DFT results

- RuF₅* → RuF₄* + F* on Ru(0001): RPBE//rev-vdW-DF2 activation barrier from the adsorbed reactant 0.26 eV, energy of the transition state relative to the gas-phase reactant -2.56 eV
- Ta(CH$_{3}$O)(NH)(ads) → Ta(CH$_{3}$O)(ads) + NH(ads) on ε-TaN(10$\bar{1}$1) (N termination): optB88-vdW//rev-vdW-DF2 (remark: the same calculation in rev-vdW-DF2 missed its lab check; the saddle has no imaginary mode on a rigid slab) activation barrier from the adsorbed reactant 0.74 eV
- elementary step Ti(CH$_{3}$NCH$_{2}$)* → Ti* + CH$_{3}$NCH$_{2}$* on the Si/Ti-terminated Ti$_{5}$Si$_{3}$(0001) slab: rev-vdW-DF2 (remark: this method missed its lab check) activation barrier from the adsorbed reactant 0.64 eV
- Al(C$_{2}$H$_{5}$)$_{3}$* → Al(C$_{2}$H$_{5}$)$_{2}$* + C$_{2}$H$_{5}$* on Al-terminated θ-CuAl$_{2}$(001) with 8.2 preadsorbed Cl atoms per nm², A = 1.46 nm²: RPBE//rev-vdW-DF2 (remark: the surface itself rearranges; the reactant is unbound in this method, so this means little) activation barrier from the adsorbed reactant 0.99 eV
- Cl atom transfer from adsorbed SiCl$_{2}$F$_{2}$ to the Si-terminated C54-TiSi$_{2}$(111) surface, leaving SiClF$_{2}$*: rev-vdW-DF2 (remark: this method missed its lab check) activation barrier from the adsorbed reactant 0.60 eV, energy of the transition state relative to the gas-phase reactant 0.29 eV
- cyclo[CH$_{2}$CH$_{2}$CH$_{2}$CH$_{2}$CHCH]* → cyclo[CH$_{2}$CH$_{2}$CH$_{2}$CHCHCH]* + H* on Ir(211): rev-vdW-DF2 (remark: this method missed its lab check) activation barrier from the adsorbed reactant 0.17 eV, energy of the transition state relative to the gas-phase reactant -1.92 eV
- reaction Ti(N(CH3)2)* → Ti(CH3NCH2)* + H* on Si-terminated TiSi(210) (axes b < c < a): RPBE//rev-vdW-DF2 (remark: the barrier may be too low, as DFT didn't follow the whole path) activation barrier from the adsorbed reactant 0.89 eV
- reaction C$_{2}$H$_{5}$* → C$_{2}$H$_{4}$* + H* on Ru/Si-terminated CsCl-type RuSi(110): rev-vdW-DF2 (remark: this method missed its lab check) activation barrier from the adsorbed reactant 0.75 eV
- AlF$_{2}$I* → AlF$_{2}$* + I* on Al/Ir-terminated IrAl(110): RPBE//rev-vdW-DF2 (remark: a pose with a barely broken bond is lower; DFT didn't follow the whole path) activation barrier from the adsorbed reactant 0.04 eV
- the reaction C2H5* → CH3CH* + H* on Al/Co-terminated CoAl(110): r2SCAN+rVV10//rev-vdW-DF2 (remark: the same calculation in rev-vdW-DF2 missed its lab check; the slab's lower magnetic state isn't used) activation barrier from the adsorbed reactant 0.31 eV
- surface reaction SiI$_{3}$N(C(CH$_{3}$)(NCH$_{3}$))(CH$_{3}$)(ads) → SiI$_{2}$N(C(CH$_{3}$)(NCH$_{3}$))(CH$_{3}$)(ads) + I(ads) on CoSi(100) (Co/Si termination): RPBE//rev-vdW-DF2 (remark: a lower, chelated state may have been missed; the saddle is mainly another motion than the bond's breaking; the reactant is unbound in this method, so this means little; the top lies below the separated reactants or products) activation barrier from the adsorbed reactant -0.20 eV
- I loss from SiH$_{2}$I* to give SiH$_{2}$* and I* on the Si-terminated (10$\bar{1}$1) facet of hexagonal-phase MoSi$_{2}$: optB88-vdW//rev-vdW-DF2 (remark: the same calculation in rev-vdW-DF2 missed its lab check; the surface itself rearranges) activation barrier from the adsorbed reactant 0.06 eV
- reaction AlH3(N(CH3)3)* → AlH2(N(CH3)3)* + H* on Al-terminated RuAl(100) precovered with 14.9 Al per nm², A = 1.07 nm²: r2SCAN+rVV10//rev-vdW-DF2 (remark: the same calculation in rev-vdW-DF2 missed its lab check on clean surfaces' barriers; a bond is so stretched that an adsorbate may be little more than its pieces; an adsorbed state may be short-lived; the layer is metastable; the top lies below the separated reactants or products) activation barrier from the adsorbed reactant -0.03 eV
- TiNBr$_{2}$* → TiNBr* + Br* on N/Ti-terminated TiN(100): rev-vdW-DF2 (remark: this method missed its lab check; the saddle has no imaginary mode on a rigid slab) activation barrier from the adsorbed reactant 1.33 eV
- the reaction SiCl3OCH3* → SiCl2OCH3* + Cl* on Si-terminated NbSi2(10-12): r2SCAN+rVV10//rev-vdW-DF2 (remark: the same calculation in rev-vdW-DF2 missed its lab check; DFT didn't follow the whole path) activation barrier from the adsorbed reactant 0.53 eV, energy of the transition state relative to the gas-phase reactant 0.03 eV
- decomposition of surface-bound HCOOH to surface-bound HCOO and H on Mo(110) with 5.3 coadsorbed Br atoms per nm², A = 1.12 nm²: rev-vdW-DF2 (remark: this method missed its lab check on clean surfaces' barriers; the layer rearranges into a higher form than its reference, and a lower one may exist) activation barrier from the adsorbed reactant 0.47 eV, reverse activation barrier from the separately adsorbed products 1.55 eV, energy of the transition state less that on the clean surface, both relative to the gas 0.52 eV
- c-[C(O)CCHCHCH]* → CHCHCHCCO* on Cu(111): r2SCAN+rVV10//rev-vdW-DF2 (remark: the same calculation in rev-vdW-DF2 missed its lab check) activation barrier from the adsorbed reactant 1.46 eV
- the reaction Al(CH3)Cl2* → Al(CH3)Cl* + Cl* on Rh(111): r2SCAN+rVV10//rev-vdW-DF2 (remark: the same calculation in rev-vdW-DF2 missed its lab check; the slab's lower magnetic state isn't used) activation barrier from the adsorbed reactant 0.06 eV, energy of the transition state relative to the gas-phase reactant -2.38 eV
- the reaction SiH2F2* → SiHF2* + H* on Ni-terminated δ-Ni2Si(100) (axes b < a < c): RPBE//rev-vdW-DF2 (remark: it probably has a faster way to split) activation barrier from the adsorbed reactant 0.03 eV, energy of the transition state relative to the gas-phase reactant -1.12 eV
- reaction HMe-amd* → Me-amd* + H* on Sc/Si-terminated ScSi(010) (axes c < a < b), HMe-amd: N,N'-dimethylacetamidine, Me-amd: N,N'-dimethylacetamidinate: r2SCAN+rVV10//rev-vdW-DF2 (remark: the same calculation in rev-vdW-DF2 missed its lab check; the program warned about an electronic state) activation barrier from the adsorbed reactant 0.39 eV, energy of the transition state relative to the gas-phase reactant -1.34 eV
- the reaction CH* → C* + H* on Al/Sc-terminated Al3Sc(111) precovered with 13.8 Al per nm², 1.16 nm² cell: optB88-vdW//rev-vdW-DF2 (remark: the same calculation in rev-vdW-DF2 missed its lab check on clean surfaces' barriers) activation barrier from the adsorbed reactant 1.54 eV, reverse activation barrier from the separately adsorbed products 0.86 eV, energy of the transition state less that on the clean surface, both relative to the gas -0.56 eV
- reaction Al(N(CH₃)₂)Cl₂* → AlCl₂* + N(CH₃)₂* on Al/Rh-terminated RhAl(110): optB88-vdW//rev-vdW-DF2 (remark: the same calculation in rev-vdW-DF2 missed its lab check) activation barrier from the adsorbed reactant 0.77 eV, energy of the transition state relative to the gas-phase reactant -1.66 eV
- CoO(acac)* dissociation to Co(acac)* + O* on the (0001) surface of cobalt, acac: acetylacetonate: RPBE//rev-vdW-DF2 (remark: the saddle has no imaginary mode on a rigid slab) activation barrier from the adsorbed reactant 0.95 eV
- the reaction COOH* → CO* + OH* on Si-terminated MnP-type RhSi(011) (axes b < a < c): rev-vdW-DF2 (remark: this method missed its lab check; the saddle is mainly another motion than the bond's breaking) activation barrier from the adsorbed reactant 0.87 eV